Compound; Space group; System; Method; Result
antimonyl iodide; P4/nmm; -; DFT-r2SCAN; "largest principal effective mass of holes 5.17 m_e; VB1–VB2 splitting at the VBM 0.35 eV; smallest vertical gap to the next band up among states near the conduction band edge 0.56 eV; minimum energy spacing between the highest and second-highest valence bands near the band edge 0.11 eV; abs(E_c↑ − E_c↓) 0.00 eV; splitting between the spin-up and spin-down valence band maxima 0.00 eV"
niobium oxide dibromide; P-1; gap: HSE06, wavelength: 473, thickness: 500; r2SCAN+D4 with independent particles and HSE06's gap, at long wavelengths; "index of refraction n(λ → ∞) at the independent-particle level 2.35; zero-frequency birefringence at the independent-particle level 0.412"
Li2ZnAl; F-43m; -; DFT-r2SCAN; "minimum plasma frequency over polarization directions 7.22 eV; solar-weighted absorptance of a planar surface 29 %; localized surface plasmon resonance quality factor −ε_1/ε_2 at 633 nm 2.05; 633 nm reflectivity 68 %; luminous transmittance in daylight (10 nm film) 73 %; difference in %R between polarizations (λ = 633 nm) 0 points"
Li2In3; P4/mmm; -; DFT-PBEsol; "mass per unit volume 5.84 g/cm3; electronic density of states at the Fermi level N(E_F) 0.33 per eV per atom"